Simulation summary

r2SCAN gives AcTcO4F2 in P1 a mean Bader charge on actinium atoms of 2.50 e, a mean Bader charge on technetium atoms of 2.63 e, a mean Bader charge on oxygen atoms of -0.87 e and a mean Bader charge on fluorine atoms of -0.83 e.
r2SCAN shifted to the HSE06 gap gives BiB3S6 in P1 a calculated absorption onset energy minus bandgap of 0.30 eV, a threshold energy for direct absorption of 10 per micrometer of 2.43 eV, an optical absorption coefficient for vertical transitions at a wavelength of 589 nm of 1.6 per μm and a maximum theoretical PV efficiency for a 0.5-micrometer-thick absorber (direct absorption only) of 17.6 %.
r2SCAN predicts that CaCuCrS3 in P21/m has a 3d-projected electron count per Cu site in the occupied bands of 9.7, a copper 3d band centre (filled states only, valence band top at zero) of -2.56 eV, a 3d-projected electron count per Cr site in the occupied bands of 4.7, a chromium 3d band centre (filled states only, valence band top at zero) of -3.04 eV, a 3p-projected electron count per S site in the occupied bands of 5.0 and a sulfur 3p band centre (filled states only, valence band top at zero) of -3.88 eV.
r2SCAN+U gives Co3(P2O7)2 in P21/c a hydrostatic pressure coefficient of the energy gap of -8.3 meV/GPa, a calculated volume deformation potential of the band gap a_V of 0.55 eV, a calculated volume deformation potential of the minimum direct band gap of 0.54 eV, a d ln μ/d ln V of the magnetic moment μ of -0.02 and a bulk modulus of elasticity of 65.5 GPa.
r2SCAN predicts that Y2ScHfP4 in P2/m has an imaginary part of the interband dielectric function at 0.5 eV of 2.1, an imaginary part of the interband dielectric function at 0.75 eV of 0.87, an imaginary part of the interband dielectric function at 1 eV of 2.6, an imaginary part of the interband dielectric function at 1.25 eV of 5.5, an imaginary part of the interband dielectric function at 1.5 eV of 6.2 and an imaginary part of the interband dielectric function at 2 eV of 8.1.
r2SCAN gives Ta4GeSiC2 in P-6m2 an absorption cross section per unit volume of a small sphere in water from 400 to 700 nm of 12 μm²/μm³ and an absorption cross section per unit volume of a small sphere in water from 700 to 1350 nm of 4.7 μm²/μm³.
r2SCAN predicts that CoPd2 in Immm has a net spin moment of 0.91 Bohr magnetons per atom.
r2SCAN+rVV10 shifted to the HSE06 gap predicts that BaSn2Te3 in C2/c has a calculated absorption onset energy minus bandgap of 0.13 eV, a threshold energy for direct absorption of 10 per micrometer of 1.64 eV, an optical absorption coefficient for vertical transitions at a wavelength of 589 nm of 32 per μm and a maximum theoretical PV efficiency for a 0.5-micrometer-thick absorber (direct absorption only) of 29.9 %.
r2SCAN gives Na2AgP2O7 in C2/c an energy above the ground-state hull of 0.0 meV/atom, a cohesive energy E_c of 4.70 eV per atom and a volumetric mass density of 3.40 g/cc.
r2SCAN+rVV10 predicts that Lu2NCl3 in C2/m has an E_form of -2.45 eV per atom.
r2SCAN gives Ce3NiGe2 in Pnma a 5d-projected electron count per Ce site in the occupied bands of 2.2, an E_F-referenced center of mass of the occupied Ce 5d partial DOS of -1.98 eV, a 4f-projected electron count per Ce site in the occupied bands of 1.1, an E_F-referenced center of mass of the occupied Ce 4f partial DOS of -0.44 eV, a 3d-projected electron count per Ni site in the occupied bands of 8.8 and an E_F-referenced center of mass of the occupied Ni 3d partial DOS of -2.07 eV.
r2SCAN predicts that Rh7Ir5 in Cmmm has an E_form of -0.02 eV per atom.
r2SCAN predicts that Na2ThNpN4 in P2/m has an effective mass of electrons of 1.50 m0.
r2SCAN gives Ba7Al3N2 in P2/m a net spin moment of 0.00 Bohr magnetons per atom.
r2SCAN+rVV10 shifted to the HSE06 gap predicts that C22H34Cu2I2O4S4 in C2/m has a threshold energy for direct absorption of 1 per micrometer of 4.35 eV, a calculated absorption onset energy minus bandgap of 0.76 eV, a threshold energy for direct absorption of 10 per micrometer of 5.12 eV, an optical absorption coefficient for vertical transitions at a wavelength of 589 nm of 0.00 per μm and a maximum theoretical PV efficiency for a 0.5-micrometer-thick absorber (direct absorption only) of 0.1 %.
r2SCAN gives Sc2Rh5P2 in P4/mmm an unscreened intraband plasma energy of 3.59 eV, a minimum unscreened plasma energy over polarizations of 3.39 eV, a lowest bulk plasmon energy of 18.05 eV, a plasmonic FOM (−Re ε/Im ε) at 633 nm of 0.31, an opaque-surface solar absorptance α_sol of 40 % and a light transmittance τ_v of a 10 nm layer of 22 %.